Relaxed structures from a DFT study of these cases:
- an O vacancy with added NH near the interface of amorphous ZrO2 on amorphous Al2O3
- an O vacancy near the interface of amorphous ZrO2 on amorphous Al2O3

They can include metastable forms and reference structures, such as a clean host or a free molecule. Learned potentials proposed many of the starting structures, and made any amorphous part.

A periodic cell (Al52HNO157Zr40), relaxed in r2SCAN:
251
Lattice="11 0 0 0 11 0 0 0 23.5601" pbc="T T T"
O 0.699 4.497 0.135
Al 3.277 7.122 0.072
Zr 0.017 6.547 0.158
Zr 4.617 2.246 0.423
Zr 1.107 9.452 0.378
O 9.601 3.082 0.512
O 3.721 5.396 0.541
O 7.079 7.231 0.523
O 2.304 0.138 0.57
Zr 8.119 1.78 0.82
Zr 4.475 9.971 1.033
O 10.093 8.274 1.053
Zr 8.033 8.897 1.069
O 1.666 7.535 1.258
O 4.373 7.76 1.404
O 8.59 10.925 1.425
O 7.436 4.96 1.596
O 0.843 1.927 1.661
O 6.305 9.802 1.756
Zr 5.345 5.779 1.873
O 4.337 1.063 1.99
O 4.997 3.661 2
O 10.216 5.85 2.113
Zr 10.998 3.793 2.159
O 0.769 9.782 2.395
O 6.954 1.607 2.588
O 3.336 9.86 2.704
Zr 2.081 0.584 2.762
O 1.614 4.305 3.068
Zr 10.642 8.026 3.063
O 8.493 8.925 3.121
Zr 2.964 7.916 3.234
Zr 8.28 5.322 3.403
O 3.932 6.13 3.363
O 6.643 6.683 3.379
Zr 7.414 10.772 3.442
Zr 5.177 2.381 3.592
O 9.488 3.579 3.574
O 1.255 7.028 3.897
O 3.287 1.597 4.109
O 9.058 0.71 4.225
O 6.942 3.914 4.229
O 9.383 6.938 4.4
O 0.976 0.734 4.465
O 6.058 9.563 4.463
Zr 2.647 5 4.607
O 4.399 3.911 4.697
Zr 7.451 7.934 4.882
Zr 8.354 2.492 5.039
O 10.916 8.944 4.965
O 6.477 1.437 5.147
O 3.423 8.385 5.139
Zr 10.413 10.812 5.531
O 1.804 3.401 5.646
O 7.507 5.974 5.729
O 8.49 9.619 5.668
Zr 2.337 1.411 5.972
Zr 5.807 4.757 5.996
Zr 10.874 7.139 6.086
Zr 4.761 9.444 6.14
O 1.575 5.918 6.171
O 4.149 0.414 6.267
O 10.046 1.969 6.288
O 10.164 5.16 6.298
O 4.142 5.919 6.434
O 7.696 3.446 6.729
O 6.487 8.306 6.666
O 1.307 10.855 6.77
O 4.844 3.26 7.196
Zr 0.716 4.119 7.213
Zr 5.761 1.424 7.412
O 1.085 8.087 7.464
O 7.795 0.802 7.627
Zr 8.472 5.238 7.567
Zr 7.808 9.69 7.586
O 9.935 10.456 7.588
Zr 2.863 6.898 7.682
O 9.378 7.307 7.666
O 1.558 2.323 7.915
O 5.819 10.368 7.909
O 6.407 5.292 8
O 3.744 8.748 7.966
Zr 9.555 1.615 8.261
O 9.987 3.743 8.443
Zr 0.766 9.88 8.456
O 1.511 5.455 8.553
O 3.982 1.019 8.848
Zr 5.081 4.197 9.05
O 6.183 2.402 9.211
O 4.064 6.06 9.403
O 0.008 0.745 9.532
O 8.398 9.274 9.496
Zr 4.319 10.074 9.521
O 8.589 5.602 9.61
Zr 2.256 1.781 9.779
O 3.196 3.655 9.795
O 2.205 10.449 9.818
Zr 9.517 7.46 9.913
O 8.933 2.17 10.14
O 5.788 8.509 10.14
O 0.076 8.746 10.062
O 2.272 7.426 10.305
Zr 2.088 5.345 10.505
O 0.811 3.696 10.642
Zr 9.608 4.047 10.64
O 5.868 10.948 10.648
Zr 4.434 7.303 11.045
Zr 5.678 1.872 11.124
O 5.607 3.991 11.077
O 10.703 6.063 11.089
H 6.786 6.671 11.163
Zr 7.299 9.61 11.203
O 3.748 1.576 11.436
Zr 10.195 0.846 11.475
O 3.68 9.163 11.45
O 8.56 7.894 11.625
Zr 1.575 8.975 11.59
O 1.32 1.43 11.755
O 8.215 0.355 11.944
N 6.285 6.56 12.053
O 8.271 4.405 12.173
O 3.264 5.923 12.195
O 10.202 2.711 12.294
Al 6.536 4.761 12.31
O 10.957 10.113 12.318
Al 0.91 3.158 12.37
Al 2.775 1.214 12.901
Al 10.815 6.281 12.871
O 6.491 2.129 12.969
O 1.163 7.468 13.034
Al 7.625 7.36 13.147
O 0.732 4.782 13.196
O 7.037 9.123 13.192
O 2.13 10.473 13.41
Al 8.127 1.345 13.541
O 2.253 2.886 13.545
O 9.159 6.3 13.691
O 4.279 0.634 13.819
Al 2.782 6.592 13.803
O 9.821 0.734 13.882
O 6.642 4.621 14.074
O 3.586 8.193 14.131
Al 0.334 10.679 14.076
Al 8.433 4.553 14.152
Al 5.636 1.537 14.427
Al 3.604 10.014 14.429
O 8.661 2.823 14.486
O 4.418 5.876 14.647
O 7.043 0.477 14.746
Al 1.552 4.077 14.836
O 6.807 7.317 14.908
Al 6.882 9.706 14.857
O 0.866 1.196 15.087
Al 10.237 2.12 15.104
O 1.982 5.82 15.247
Al 4.94 7.542 15.182
Al 5.415 4.622 15.32
O 5.208 9.491 15.444
O 10.832 9.637 15.408
O 10.849 3.836 15.478
O 5.219 2.825 15.575
O 8.243 9.177 15.851
O 8.442 5.21 15.976
O 3.076 10.787 15.951
Al 8.214 7.31 16.105
Al 2.2 1.326 16.228
O 2.401 3.182 16.172
O 9.99 7.077 16.394
O 9.656 1.22 16.522
Al 10.252 5.182 16.608
Al 9.338 10.42 16.554
Al 0.067 8.449 16.692
O 4.331 7.356 16.845
Al 2.273 6.241 16.99
O 5.858 4.888 17.071
Al 4.354 10.298 17.177
Al 5.503 2.409 17.341
O 1.637 7.909 17.338
O 5.294 0.736 17.441
O 7.249 2.844 17.54
Al 7.649 4.651 17.508
O 0.726 5.489 17.535
O 7.357 7.154 17.681
Al 8.514 1.653 17.759
O 10.355 9.685 17.826
O 8.029 10.973 17.818
O 2.475 1.533 17.938
Al 2.526 3.376 17.965
Al 5.614 7.621 18.003
O 9.582 4.362 18.109
O 3.194 5.168 18.077
O 5.547 9.345 18.202
O 2.978 10.062 18.389
O 4.399 3.154 18.597
Al 4.903 4.973 18.643
Al 2.137 8.647 18.875
Al 6.901 10.223 18.903
O 1.152 3.531 19.137
Al 0.141 5.036 19.213
O 9.121 2.053 19.335
O 7.607 5.105 19.251
Al 2.671 0.493 19.447
O 5.309 6.581 19.365
Al 10.685 10.363 19.431
Al 8.002 6.944 19.46
O 0.844 0.621 19.742
O 9.733 6.841 19.655
O 7.662 8.829 19.707
Al 8.802 3.831 19.781
O 0.685 8.975 19.845
O 1.123 6.228 20.156
O 3.051 7.905 20.158
O 6.685 0.414 20.274
Al 0.975 2.294 20.39
O 2.729 1.985 20.477
O 5.331 4.427 20.455
Al 3.959 3.2 20.577
Al 0.005 7.538 20.597
O 9.436 10.775 20.578
Al 8.245 1.27 20.722
O 10.244 4.237 20.74
O 3.735 10.621 20.756
Al 2.686 6.297 20.998
O 7.822 3.038 21.065
Al 5.701 6.073 21.185
O 7.257 6.938 21.184
O 2.965 4.513 21.338
Al 5.258 0.277 21.444
Al 7.232 8.677 21.413
Al 3.95 8.867 21.382
O 5.049 2.213 21.592
O 5.648 9.352 21.706
Al 6.357 3.455 21.849
O 4.307 6.943 21.941
O 0.414 2.394 22.094
O 0.042 8.056 22.301
Al 9.499 10.612 22.329
O 8.43 0.993 22.494
Al 10.317 3.841 22.548
O 6.349 5.061 22.608
O 1.931 6.34 22.647
O 8.382 9.274 22.604
O 9.386 5.49 22.944
O 3.09 8.916 23.034
Al 2.464 4.535 23.108
O 0.034 10.945 23.081
O 5.085 0.347 23.223
O 2.733 2.763 23.432
Al 1.244 1.519 23.487
O 6.564 2.694 23.507
Al 7.722 5.69 23.526

A periodic cell (Al52HNO157Zr40, charge +1, net moment 1 μB), relaxed in r2SCAN:
251
Lattice="11 0 0 0 11 0 0 0 23.5601" pbc="T T T"
O 0.686 4.505 0.135
Al 3.279 7.127 0.079
Zr 0.001 6.552 0.16
Zr 4.607 2.247 0.419
Zr 1.093 9.46 0.367
O 9.591 3.089 0.515
O 7.035 7.232 0.535
O 2.296 0.143 0.569
O 3.714 5.403 0.555
Zr 8.111 1.78 0.819
O 10.053 8.279 1.036
Zr 4.457 9.98 1.045
Zr 8.001 8.903 1.063
O 1.616 7.547 1.308
O 4.349 7.768 1.424
O 8.566 10.921 1.424
O 7.427 4.971 1.592
O 0.832 1.932 1.659
O 6.283 9.806 1.778
Zr 5.346 5.788 1.871
O 4.329 1.06 1.991
O 4.99 3.662 2.005
Zr 10.99 3.793 2.145
O 10.199 5.853 2.111
O 0.732 9.813 2.379
O 6.956 1.609 2.598
O 3.307 9.856 2.72
Zr 2.069 0.59 2.757
O 1.617 4.312 3.047
Zr 10.616 8.065 3.027
O 8.488 8.924 3.119
Zr 2.946 7.917 3.253
Zr 8.29 5.33 3.386
O 3.922 6.138 3.371
O 6.64 6.681 3.394
Zr 7.407 10.768 3.45
Zr 5.184 2.374 3.58
O 9.489 3.585 3.568
O 1.207 7.049 3.962
O 3.298 1.588 4.112
O 9.069 0.713 4.193
O 6.945 3.912 4.221
O 9.391 6.95 4.391
O 0.977 0.747 4.463
O 6.051 9.544 4.471
Zr 2.667 4.958 4.58
O 4.408 3.898 4.702
Zr 7.464 7.929 4.883
O 10.904 8.975 4.937
Zr 8.354 2.485 5.007
O 6.489 1.419 5.148
O 3.417 8.377 5.166
Zr 10.406 10.829 5.517
O 1.796 3.384 5.634
O 7.534 5.965 5.726
O 8.47 9.658 5.664
Zr 2.353 1.411 5.96
Zr 5.826 4.75 5.986
Zr 10.987 7.129 5.966
Zr 4.777 9.435 6.144
O 1.646 5.891 6.16
O 4.166 0.404 6.291
O 10.036 1.952 6.273
O 10.212 5.192 6.295
O 4.195 5.923 6.457
O 7.717 3.435 6.717
O 6.512 8.3 6.679
O 1.325 10.851 6.754
O 4.861 3.246 7.186
Zr 0.743 4.123 7.213
Zr 5.775 1.412 7.416
O 1.088 8.074 7.439
Zr 8.49 5.213 7.525
Zr 7.832 9.68 7.59
O 9.952 10.443 7.588
O 7.803 0.785 7.653
Zr 2.895 6.894 7.671
O 9.391 7.344 7.657
O 1.575 2.317 7.911
O 5.837 10.35 7.943
O 6.431 5.277 7.991
O 3.743 8.751 7.981
Zr 9.569 1.61 8.248
O 10.008 3.74 8.421
Zr 0.802 9.888 8.422
O 1.5 5.485 8.55
O 4.012 1.02 8.889
Zr 5.083 4.207 9.026
O 6.189 2.407 9.214
O 4.058 6.062 9.402
O 0.018 0.746 9.523
O 8.436 9.259 9.55
Zr 4.312 10.073 9.523
O 8.61 5.609 9.557
Zr 9.62 7.459 9.71
Zr 2.246 1.784 9.786
O 3.193 3.657 9.774
O 2.212 10.461 9.812
O 8.936 2.181 10.116
O 0.088 8.76 10.054
O 5.81 8.468 10.187
O 2.272 7.434 10.329
Zr 2.091 5.342 10.495
O 0.804 3.708 10.638
Zr 9.606 4.052 10.613
O 5.842 10.923 10.716
H 7.741 6.82 11.028
Zr 5.64 1.886 11.106
O 5.599 4.02 11.058
O 10.687 6.103 11.058
Zr 4.405 7.305 11.057
Zr 7.273 9.618 11.195
O 3.717 1.607 11.448
O 8.246 7.547 11.441
Zr 10.182 0.852 11.461
O 3.681 9.178 11.455
Zr 1.574 8.986 11.604
O 1.289 1.44 11.762
O 8.199 0.373 11.919
O 8.255 4.483 12.139
O 3.234 5.911 12.202
O 10.167 2.732 12.265
Al 6.518 4.754 12.311
N 6.093 6.585 12.299
O 10.92 10.097 12.31
Al 0.877 3.174 12.371
Al 10.804 6.293 12.848
Al 2.746 1.237 12.914
O 6.469 2.164 12.945
O 1.144 7.48 13.03
O 0.685 4.793 13.193
O 7.262 9.101 13.2
Al 7.556 7.311 13.272
O 2.108 10.484 13.399
Al 8.118 1.371 13.511
O 2.22 2.907 13.543
O 9.142 6.349 13.683
O 4.249 0.664 13.827
Al 2.767 6.6 13.809
O 9.818 0.76 13.854
O 6.651 4.647 14.078
O 3.543 8.205 14.14
Al 0.313 10.687 14.071
Al 8.439 4.575 14.166
Al 5.621 1.559 14.417
Al 3.588 10.028 14.424
O 8.656 2.842 14.46
O 4.421 5.905 14.642
O 7.034 0.491 14.7
Al 1.536 4.081 14.845
Al 6.911 9.724 14.848
O 6.793 7.338 14.973
O 0.853 1.2 15.087
Al 10.225 2.131 15.1
O 1.977 5.819 15.248
Al 4.912 7.579 15.191
Al 5.416 4.651 15.326
O 5.218 9.499 15.368
O 10.811 9.652 15.407
O 10.832 3.848 15.481
O 5.219 2.857 15.559
O 8.23 9.2 15.892
O 8.439 5.224 15.977
O 3.057 10.774 15.954
Al 2.186 1.323 16.235
O 2.387 3.18 16.173
Al 8.212 7.348 16.158
O 9.982 7.096 16.409
O 9.632 1.239 16.511
Al 10.241 5.195 16.618
Al 9.334 10.44 16.574
Al 0.063 8.469 16.695
O 4.32 7.392 16.853
Al 2.256 6.25 16.995
O 5.852 4.911 17.076
Al 4.332 10.321 17.192
Al 5.493 2.432 17.327
O 1.629 7.921 17.341
O 5.279 0.759 17.381
O 7.238 2.862 17.536
Al 7.642 4.668 17.517
O 0.714 5.503 17.541
O 7.348 7.16 17.71
Al 8.503 1.674 17.763
O 10.36 9.706 17.831
O 8.028 10.993 17.836
O 2.465 1.534 17.944
Al 2.52 3.379 17.967
Al 5.603 7.638 18.016
O 9.566 4.376 18.114
O 3.186 5.177 18.07
O 5.549 9.371 18.184
O 2.973 10.073 18.406
O 4.39 3.162 18.591
Al 4.891 4.984 18.647
Al 2.128 8.655 18.882
Al 6.905 10.228 18.913
O 1.144 3.543 19.136
Al 0.132 5.047 19.222
O 9.111 2.066 19.34
O 7.593 5.111 19.264
O 5.293 6.593 19.374
Al 10.677 10.375 19.441
Al 2.654 0.504 19.462
Al 7.992 6.943 19.482
O 9.723 6.848 19.669
O 7.645 8.829 19.718
O 0.83 0.635 19.753
Al 8.791 3.84 19.79
O 0.676 8.985 19.851
O 1.111 6.237 20.17
O 3.038 7.914 20.169
O 6.669 0.423 20.277
Al 0.961 2.311 20.394
O 2.716 2.001 20.482
O 5.316 4.433 20.456
Al 3.945 3.212 20.586
Al 10.996 7.55 20.605
O 9.419 10.779 20.58
Al 8.233 1.278 20.725
O 10.237 4.243 20.742
O 3.715 10.632 20.773
Al 2.672 6.309 21.013
O 7.814 3.045 21.077
Al 5.683 6.078 21.191
O 7.243 6.94 21.204
Al 5.245 0.283 21.45
O 2.954 4.527 21.352
Al 7.211 8.681 21.42
Al 3.932 8.878 21.393
O 5.034 2.221 21.603
O 5.63 9.359 21.709
Al 6.347 3.459 21.855
O 4.295 6.952 21.954
O 0.402 2.403 22.098
O 0.043 8.071 22.309
Al 9.485 10.614 22.331
O 8.417 0.995 22.497
Al 10.303 3.847 22.548
O 6.325 5.063 22.615
O 8.363 9.277 22.607
O 1.922 6.355 22.671
O 9.371 5.501 22.944
Al 2.455 4.543 23.12
O 3.074 8.917 23.051
O 0.022 10.954 23.079
O 5.078 0.347 23.231
O 2.723 2.771 23.439
Al 1.235 1.525 23.483
O 6.554 2.697 23.515
Al 7.704 5.703 23.516

A periodic cell (Al52HNO157Zr40, charge +2), relaxed in r2SCAN:
251
Lattice="11 0 0 0 11 0 0 0 23.5601" pbc="T T T"
O 0.715 4.509 0.103
Zr 0.023 6.536 0.18
Zr 1.129 9.473 0.304
Zr 4.617 2.243 0.426
O 2.329 0.147 0.496
O 9.61 3.083 0.506
O 3.833 5.37 0.509
O 6.965 7.184 0.511
Zr 8.109 1.794 0.799
O 9.898 8.163 1.012
Zr 7.942 8.85 1.045
Zr 4.426 9.998 1.024
O 1.391 7.63 1.448
O 4.328 7.741 1.432
O 8.505 10.91 1.393
O 0.844 1.917 1.619
O 7.457 4.95 1.58
O 6.23 9.762 1.783
Zr 5.41 5.748 1.895
O 4.326 1.036 1.989
O 5.002 3.639 2.026
Zr 10.989 3.77 2.137
O 10.209 5.753 2.089
O 0.597 9.947 2.249
O 6.964 1.636 2.598
O 3.197 9.819 2.647
Zr 2.019 0.585 2.739
Zr 10.665 8.148 2.927
O 1.666 4.278 2.976
O 8.487 8.96 3.109
Zr 2.99 7.875 3.235
Zr 8.353 5.345 3.374
O 3.968 6.102 3.38
O 6.696 6.691 3.371
Zr 7.403 10.772 3.354
Zr 5.172 2.347 3.598
O 9.528 3.569 3.606
O 1.242 7.007 3.954
O 3.293 1.54 4.12
O 6.984 3.942 4.216
O 8.991 0.661 4.289
O 9.475 6.976 4.326
O 0.946 0.731 4.449
Zr 2.69 4.885 4.529
O 6.123 9.629 4.509
O 4.425 3.87 4.722
O 0.02 9.032 4.82
Zr 7.523 7.952 4.886
Zr 8.362 2.494 5.032
O 3.467 8.416 5.109
O 6.431 1.527 5.208
O 1.74 3.35 5.59
Zr 10.398 10.797 5.551
O 7.623 5.994 5.693
Zr 0.157 7.138 5.771
O 8.616 9.479 5.782
Zr 5.884 4.793 5.944
Zr 2.318 1.387 5.953
O 1.744 5.844 6.128
Zr 4.804 9.454 6.153
O 10.083 1.961 6.284
O 4.143 0.428 6.386
O 10.281 5.382 6.432
O 4.279 5.981 6.447
O 7.795 3.488 6.728
O 6.492 8.309 6.664
O 1.292 10.835 6.769
O 4.943 3.322 7.184
Zr 0.782 4.117 7.211
Zr 5.828 1.434 7.364
O 1.072 8.018 7.383
O 7.83 0.753 7.567
Zr 8.534 5.274 7.557
Zr 2.938 6.873 7.646
O 9.953 10.435 7.646
Zr 7.866 9.568 7.674
O 1.695 2.342 7.92
O 6.488 5.391 7.932
O 9.041 7.494 7.926
O 3.729 8.756 7.952
O 5.857 10.373 7.968
Zr 9.554 1.6 8.237
O 10.076 3.729 8.428
Zr 0.764 9.803 8.423
O 1.672 5.381 8.546
Zr 5.225 4.29 8.975
O 4.125 1.109 9.078
O 6.274 2.458 9.145
O 4.145 6.074 9.385
O 0.053 0.776 9.521
Zr 4.318 10.089 9.491
O 8.585 5.517 9.608
O 8.445 9.439 9.738
O 2.208 10.468 9.744
Zr 2.162 1.731 9.827
O 3.406 3.586 9.875
Zr 9.392 7.457 9.892
O 0.057 8.671 10.04
O 8.955 2.164 10.114
O 5.75 8.603 10.104
O 2.32 7.368 10.299
Zr 2.269 5.248 10.481
O 0.923 3.659 10.644
Zr 9.657 4.032 10.61
O 5.734 0 10.872
Zr 5.314 1.938 10.85
Zr 4.424 7.357 10.993
O 5.751 4.086 11.056
O 10.572 6.093 11.106
H 6.868 5.879 11.323
Zr 7.186 9.713 11.281
Zr 10.154 0.816 11.444
O 7.846 7.568 11.417
O 3.633 9.161 11.432
O 3.513 1.552 11.501
Zr 1.531 8.927 11.58
O 1.186 1.36 11.837
N 6.637 6.746 11.807
O 8.171 0.4 11.984
O 8.358 4.375 12.219
O 3.396 5.942 12.192
O 10.183 2.705 12.258
O 10.866 10.025 12.31
Al 0.882 3.14 12.383
Al 6.698 3.963 12.479
Al 10.837 6.272 12.849
O 6.341 2.244 12.867
Al 2.639 1.177 12.99
O 1.196 7.435 13.002
O 0.72 4.779 13.174
O 7.148 9.053 13.261
Al 7.58 7.272 13.362
O 2.061 10.41 13.411
Al 8.122 1.343 13.533
O 2.214 2.893 13.553
O 9.171 6.377 13.677
Al 2.826 6.58 13.802
O 4.177 0.648 13.863
O 9.795 0.731 13.881
O 6.706 4.736 14.048
O 3.574 8.198 14.136
Al 0.279 10.643 14.058
Al 8.52 4.602 14.203
Al 5.542 1.574 14.388
Al 3.543 10 14.443
O 8.614 2.829 14.459
O 6.961 0.52 14.641
O 4.436 5.925 14.66
Al 1.535 4.076 14.841
Al 6.865 9.766 14.877
O 0.857 1.185 15.047
O 6.782 7.279 15.004
Al 10.221 2.12 15.083
O 1.989 5.814 15.236
Al 4.905 7.588 15.235
Al 5.468 4.699 15.314
O 10.796 3.868 15.436
O 5.196 9.496 15.421
O 10.787 9.64 15.42
O 5.234 2.916 15.501
O 8.203 9.217 15.881
O 8.451 5.227 15.982
O 2.991 10.718 15.97
Al 2.162 1.295 16.239
O 2.35 3.159 16.172
Al 8.205 7.374 16.189
O 9.97 7.106 16.422
O 9.648 1.241 16.508
Al 10.241 5.2 16.629
Al 9.341 10.44 16.57
Al 0.062 8.47 16.716
O 4.314 7.406 16.888
Al 2.255 6.248 16.99
O 5.875 4.924 17.067
O 5.246 0.779 17.219
Al 4.327 10.314 17.172
Al 5.492 2.446 17.273
O 1.632 7.922 17.344
O 7.238 2.857 17.52
Al 7.655 4.656 17.522
O 0.709 5.515 17.544
O 7.349 7.182 17.727
O 8.018 0.003 17.809
Al 8.511 1.68 17.754
O 10.35 9.707 17.841
O 2.452 1.52 17.942
Al 2.522 3.365 17.959
Al 5.606 7.661 18.042
O 9.564 4.361 18.101
O 3.183 5.171 18.054
O 5.56 9.4 18.202
O 2.994 10.071 18.422
O 4.39 3.153 18.544
Al 4.886 4.977 18.621
Al 2.138 8.657 18.882
Al 6.94 10.224 18.918
O 1.145 3.553 19.123
Al 0.139 5.063 19.235
O 9.131 2.056 19.328
O 7.613 5.116 19.266
O 5.296 6.58 19.364
Al 2.652 0.508 19.463
Al 8.033 6.946 19.473
Al 10.681 10.374 19.451
O 9.766 6.829 19.653
O 7.696 8.836 19.705
O 0.832 0.633 19.759
Al 8.804 3.83 19.784
O 0.684 8.982 19.852
O 1.123 6.227 20.219
O 3.044 7.916 20.175
O 6.68 0.434 20.256
Al 0.954 2.318 20.378
O 5.319 4.411 20.417
O 2.713 2.015 20.467
Al 3.944 3.218 20.588
Al 0.013 7.552 20.621
O 9.418 10.772 20.587
Al 8.249 1.273 20.714
O 10.247 4.235 20.732
O 3.716 10.654 20.78
Al 2.691 6.313 21.026
O 7.823 3.029 21.055
Al 5.744 6.049 21.134
O 7.277 6.95 21.175
Al 5.262 0.296 21.441
O 2.967 4.54 21.362
Al 7.226 8.684 21.395
Al 3.953 8.909 21.355
O 5.034 2.217 21.595
O 5.648 9.371 21.661
Al 6.357 3.439 21.831
O 4.372 6.942 21.903
O 0.411 2.402 22.084
O 0.082 8.076 22.326
Al 9.471 10.609 22.343
O 8.415 1 22.489
Al 10.324 3.851 22.539
O 6.383 5.046 22.55
O 8.343 9.274 22.609
O 2.011 6.4 22.743
O 9.39 5.498 22.93
O 3.14 8.889 23.04
Al 2.493 4.548 23.133
O 0.025 10.944 23.051
O 5.116 0.347 23.227
Al 1.258 1.529 23.449
O 2.744 2.775 23.433
O 6.555 2.707 23.505
Al 7.722 5.682 23.5
Al 3.51 7.087 23.523
